Q: What does r2SCAN+rVV10 give for the band of the O-H stretch of OH bonded to two Al (the higher in wavenumber of 2 such; 2 modes per cell) at the reacting site before the step O-H* + Hf(MeCp)2Me(OMe) → O-Hf(MeCp)2(OMe)* + CH4 on OH-terminated α-Al₂O₃(0001) with 15.3 bridging OH nm⁻² (in-plane cell area of 1.4 nm²)?
A: The mean bond length ⟨r⟩ of the stretching bonds is 0.957 Å and the k_∥ (Cartesian, interatomic, along the bond) is 51.1 eV/Å².

Q: What does PBEsol give for the band of the Ge-H stretch of GeH bonded to three Ge (3 modes per cell) at the reacting site before the step O-H* + HfCl4 → O-HfCl3* + HCl on Ge(100)-2×1 saturated with one OH and one H per dimer (OH groups aligned on one side of the row) (in-plane cell area of 1.3 nm²)?
A: The mean bond length ⟨r⟩ of the stretching bonds is 1.548 Å.

Q: What does r2SCAN+rVV10 give for the band of the antisymmetric C-H stretch of CH3 bonded to N (2 modes per cell) at the reacting site after the step N-H* + SiMe2(NMe2)2 → N-SiMe2(NMe2)* + HNMe2 on β-Si₃N₄(0001) with 6.0 NH₂/nm² and 6.0 NH/nm² (in-plane cell area of 1.5 nm²) (remark: the product may have lower forms)?
A: The mean bond length ⟨r⟩ of the stretching bonds is 1.092 Å and the k_∥ (Cartesian, interatomic, along the bond) is 29.9 eV/Å².

Task: estimate the r2SCAN+rVV10 result for the band of the antisymmetric C-H stretch of CH3 bonded to Si (2 modes per cell) at the reacting site after the step SiH3CH3(g) → SiH2CH3* + H* (at neighbouring atoms of two dimers in one row (bare Ge and bare Ge)) on clean Si(001)-(2×1) surface (in-plane cell area of 2.4 nm²) (remark: the product may have lower forms).
Answer: mean bond length ⟨r⟩ of the stretching bonds 1.094 Å and k_∥ (Cartesian, interatomic, along the bond) 30.1 eV/Å²

Q: What does PBEsol give for the band of the O-H stretch of weakly hydrogen-bonded OH bonded to Si (2 modes per cell) at the reacting site before the step O-H* + SiPh(OMe)3 → O-SiPh(OMe)2* + MeOH on Q³ α-cristobalite SiO₂(101) surface (4.9 SiOH nm⁻²) (in-plane cell area of 1.6 nm²)?
A: The mean bond length ⟨r⟩ of the stretching bonds is 0.985 Å.

Q: What does r2SCAN+rVV10 give for the band of the antisymmetric Mo-O stretch of O bonded to Mo and Ru (one mode per cell) at the reacting site after the step MoO2Cl2 → MoO2Cl* + Cl* on clean Ru(0001) (in-plane cell area of 1.0 nm²) (remark: the product may have lower forms)?
A: The mean bond length ⟨r⟩ of the stretching bonds is 1.778 Å and the k_∥ (Cartesian, interatomic, along the bond) is 28.6 eV/Å².

Task: estimate the rev-vdW-DF2 result for the band of the Hf-O stretch of OH bonded to Hf and In (mixed with the In-O stretch of OH bonded to Hf and In; skeletal bend at In bonded to six O; one mode per cell) at the reacting site after the step O-H* + HfCl4 → O-HfCl3* + HCl on hydroxylated bixbyite In2O3(111), with 3.4 bridging OH per nm² (1.8 nm² cell) (remark: the product may have lower forms).
Answer: mean bond length ⟨r⟩ of the stretching bonds 2.143 Å

Task: estimate the rev-vdW-DF2 result for the band of the O-H stretch of hydrogen-bonded OH bonded to two Hf (the higher in wavenumber of 2 such; one mode per cell) at the reacting site after the step O-H* + MoO2Cl2 → O-MoO2Cl* + HCl on HfO₂(1̄11) (monoclinic, hydroxylated, terminal OH 2.3/nm², bridging OH 2.3/nm²) (in-plane cell area of 1.3 nm²) (remark: the product may have lower forms).
Answer: mean bond length ⟨r⟩ of the stretching bonds 0.981 Å

Q: What does r2SCAN+rVV10 give for the band of the symmetric Mo-O stretch of O bonded to three Mo (mixed with the motion of the slab's own bonds; 8 modes per cell) on Mo(110), with half a layer of O in threefold hollows (2×1) (in-plane cell area of 1.1 nm²)?
A: The mean bond length ⟨r⟩ of the stretching bonds is 2.049 Å and the k_∥ (Cartesian, interatomic, along the bond) is 8.7 eV/Å².

Task: estimate the PBEsol result for the band of the Al-N stretch of NH2 bonded to Al (mixed with the motion of the slab's own bonds; one mode per cell) on AlN(101̄0) with all Al on-top sites singly occupied by NH₂ and all N on-top sites by H (in-plane cell area of 0.9 nm²).
Answer: mean bond length ⟨r⟩ of the stretching bonds 1.843 Å

Task: estimate the rev-vdW-DF2 result for the band of the O-H stretch of hydrogen-bonded OH bonded to Ta (one mode per cell) on amorphous Ta₂O₅ with a surface OH density of 4.7 nm⁻² (in-plane cell area of 1.3 nm²) (remark: one small patch, and a learned potential made the glass).
Answer: mean bond length ⟨r⟩ of the stretching bonds 0.991 Å

Task: estimate the r2SCAN+rVV10 result for the band of the O-H stretch of OH bonded to three Zn (2 modes per cell) at the reacting site before the step O-H* + SiMe3(NMe2) → O-SiMe3* + HNMe2 on hydroxylated wurtzite ZnO(0001), with 5.6 bridging OH per nm² (1.1 nm² cell) (remark: the slab has an unscreened polarization field).
Answer: mean bond length ⟨r⟩ of the stretching bonds 0.961 Å and k_∥ (Cartesian, interatomic, along the bond) 50.1 eV/Å²